Simulation summary

We ran r²SCAN+rVV10 on Rb2KScBr6 in Fm-3m and found that its ΔE<sub>f</sub> is -1.97 eV atom⁻¹.